Simulation summary

DFT (r2SCAN) predicts that the (010) surface of HgCd2STe2 (space group Imm2) (4.5 Å thick film) has an E_surf of 0.20 J m⁻².

DFT-PBE predicts that the (10-10) surface of CuTa (space group R-3m) (4.0 Å thick film) has an E_surf of 1.94 J m⁻².

DFT-PBE predicts that the (110) surface of gallium antimonide-I (6.6 Å thick film) has an E_surf of 0.48 J m⁻².

DFT-PBEsol gives the (0001) surface of alpha-titanium (space group P63/mmc) (4.6 Å thick film) an E_surf of 2.03 J m⁻². When Ti (P63/mmc) is measured, the mean surface energy is 1.7 J/m².

PET-OMAD-S (machine-learned potential) gives the (100) surface of CrB-type yttrium monosilicide (8.6 Å thick film) an E_surf of 1.54 J m⁻².

EAM (force field) gives the (110) surface of Pt3Co2Fe (space group P4/mmm) (5.6 Å thick film) an E_surf of 2.59 J m⁻².

optB88-vdW predicts that the (110) surface of TiZrSi4 (space group F222) (6.4 Å thick film) (remark: doubtful: it includes the strain energy of another functional's geometry) has an E_surf of 2.02 J m⁻².

DFT (r2SCAN) predicts that the (001) surface of Ta3Ge4Si2 (space group C222) (6.7 Å film) (remark: doubtful: it includes the strain energy of another functional's geometry) has an E_surf of 1.90 J m⁻².

PET-OMat-S (machine-learned potential) predicts that the (10-10) surface of Co2FeSi6 (space group P-3m1) (6.5 Å thick film) has an E_surf of 1.68 J m⁻².

DFT (r2SCAN) predicts that the (100) surface of CsCNS (space group Pnma) (4.1 Å thick film) has an E_surf of 0.12 J m⁻².

PBE+D3(BJ) gives the (100) surface of Sn5Li2 (space group P4/mbm) (10.2 Å thick film) an E_surf of 0.74 J m⁻².

DFT (LDA) predicts that the (010) surface of NbTa2CN2 (space group Amm2) (18.5 Å thick film) (remark: doubtful: it includes the strain energy of another functional's geometry) has an E_surf of 3.78 J m⁻².

DFT-PBEsol gives the (110) surface of MoWSi4 (space group Cmme) (5.9 Å thick film) an E_surf of 2.75 J m⁻².

DFT-PBEsol gives the (101) surface of L1₀-ordered AgAu (7.2 Å thick film) (remark: doubtful: it includes the strain energy of another functional's geometry) an E_surf of 1.02 J m⁻².

MACE-MPA-0 (machine-learned potential) predicts that the (010) surface of BiScLi2S4 (space group C2/m) (5.7 Å thick film) has an E_surf of 0.72 J m⁻².

optB88-vdW predicts that the (0001) surface of Cd3Sc (space group P63/mmc) (9.8 Å thick film) (remark: doubtful: it includes the strain energy of another functional's geometry) has an E_surf of 1.08 J m⁻².

DFT-PBEsol gives the (101) surface of Pb2Rh (space group I4/mcm) (11.0 Å thick film) an E_surf of 0.72 J m⁻².

PW91 gives the (110) surface of B2 CdAg (11.7 Å thick film) (remark: doubtful: it includes the strain energy of another functional's geometry) an E_surf of 0.76 J m⁻².

rev-vdW-DF2 gives the (100) surface of TiHfN2 (space group P4/nmm) (7.8 Å thick film) (remark: doubtful: it includes the strain energy of another functional's geometry) an E_surf of 3.05 J m⁻².

DFT-PBE predicts that the (100) surface of Pb6S5Se (space group C2/m) (12.6 Å thick film) (remark: doubtful: it includes the strain energy of another functional's geometry) has an E_surf of 0.32 J m⁻².

DFT-PBE gives the (100) surface of monoclinic aluminum niobate (5.8 Å thick film) an E_surf of 0.54 J m⁻².

PET-MAD-S 1.6 (machine-learned potential) predicts that the (100) surface of Ti4CN (space group Cmmm) (14.1 Å thick film) has an E_surf of 2.69 J m⁻².

DFT (LDA) gives the (11-20) surface of SnCdSeTe (space group R3m) (4.3 Å thick film) (remark: doubtful: it includes the strain energy of another functional's geometry) an E_surf of 0.29 J m⁻².

DFT-PBE gives the (11-20) surface of WC-type tantalum nitride (8.8 Å thick film) (remark: doubtful: it includes the strain energy of another functional's geometry) an E_surf of 3.18 J m⁻².